DFT results

We ran r2SCAN+rVV10 on sphalerite-type Al₀.₇₅Sc₀.₂₅N with As on 4.17% of the anion positions (zero external stress, random alloy modelled by one Al₃₆Sc₁₂N₄₆As₂ SQS) and found that its mean Bader charge on Al atoms is 2.47 e, its mean Bader charge on Sc atoms is 1.88 e, its mean Bader charge on N atoms is -2.33 e and its mean Bader charge on As atoms is -2.27 e.

When the planar-constrained layered hexagonal phase of Al₀.₇₅Sc₀.₂₅N with 4.17% of the cations replaced by Si and 4.17% of the anions by C (zero external stress, random alloy modelled by one Al₃₄Sc₁₂Si₂C₂N₄₆ SQS) is calculated with r2SCAN+rVV10, the mean Bader charge on Al atoms is 2.51 e, the mean Bader charge on Sc atoms is 1.88 e, the mean Bader charge on Si atoms is 3.09 e, the mean Bader charge on N atoms is -2.35 e and the mean Bader charge on C atoms is -3.03 e.

We ran r2SCAN+rVV10 on zb-AlN:Zn,Ge with Zn on 8.33% and Ge on 8.33% of cation sites (zero external stress, random alloy modelled by one Al₄₀Zn₄Ge₄N₄₈ SQS) and found that its mean Bader charge on Al atoms is 2.49 e, its mean Bader charge on Ge atoms is 2.05 e, its mean Bader charge on Zn atoms is 1.08 e and its mean Bader charge on N atoms is -2.34 e.